Simulation summary

| Formula | Symmetry | Case | Functional | Remark | Result |
|---|---|---|---|---|---|
| diamond cubic silicon | Fd-3m | Na interstitial, in the q = +1 charge state | r2SCAN + T-matrix | not checked against measurements | resonance frequency for phonon scattering 8.0 THz |
| cassiterite (stannic oxide) | - | Mo at the Sn position, 1E20 defects/cc, defect charge +2, free-carrier scattering off | HSE06 (partly with r2SCAN force constants) + T-matrix and Boltzmann transport | the same calculation in r2SCAN missed its lab check on dopants that give free carriers; the defect's scattering is probably a little low; the change in the bonds probably reaches beyond the atoms calculated | mean defect-induced phonon scattering rate at 1.5 THz 6.6 ns⁻¹; mean defect-induced phonon scattering rate at 2 THz 27 ns⁻¹; mean defect-induced phonon scattering rate at 3 THz 84 ns⁻¹; mean defect-induced phonon scattering rate at 4 THz 77 ns⁻¹; mean defect-induced phonon scattering rate at 6 THz 74 ns⁻¹; mean defect-induced phonon scattering rate at 8 THz 120 ns⁻¹ |
| initially bare Ru(0001), then modified (added Cl: 7.9 per nm²) | - | recoil ejection of Cl from the surface, kick along the outward normal to the Cl atom, which has 3 Cl-Ru bonds to the surface and is outermost, 0.76 nm² cell at 0 K | PBEsol on r2SCAN geometries | the same calculation in r2SCAN missed its lab check on differences between elements' cohesive energies | frozen-geometry removal energy E_rem of neutral Cl 3.56 eV |
| IrZr | Cmcm | r2SCAN-relaxed structure, a < c < b | LAK | - | mean Fermi velocity vF 6.52 ×10⁵ m/s |
| 3C-silicon carbide | F-43m | Ca at the Si position, q = -1, S = 1/2, n_def = 1 × 10²⁰ cm⁻³, no scattering by free electrons or holes | r2SCAN + T-matrix and Boltzmann transport | this method missed its lab check on dopants that give free carriers; the defect's scattering is probably a little low; leaves out scattering by the defect's spin or reorientation; may not be converged in the phonon mesh | relative reduction in κph (300 K) 56 %; additional thermal resistivity at room temperature 2.5 m K/kW |
| tantalum hemicarbide | P-3m1 | Co at the C position | RPBE on r2SCAN geometries | not checked against measurements | solution energy of Co relative to bulk Co and diamond 5.67 eV |
| aluminum | Fm-3m | (111) cleavage with Zr replacing Al atoms at the fracture plane, 3.63 Zr atoms/nm² (1 per 4 primitive surface cells), charge-neutral supercell, cleaved between atomic layers 2.30 Å apart | PBEsol on rescaled r2SCAN geometries | not checked against measurements | energy per unit cross-sectional area to cleave into two relaxed surfaces 2.15 J/m² |
| amorphous Ga-Zn mixed oxide with a molar Ga-to-Zn ratio of 5:1 | - | O atom (bonded to 3 Ga; 3.16 Å from the defect) at interstitial H (charge -1; as H on metal; nearest metals Ga at 1.7 Å, Ga at 2.0 Å, Ga at 2.5 Å, Zn at 2.9 Å and Ga at 3.1 Å) | r2SCAN | such values missed their lab check; a learned potential made the glass; usually not the lowest form at this charge | NQCC C_Q for ¹⁷O 4.66 MHz; quadrupole asymmetry parameter η 0.72 |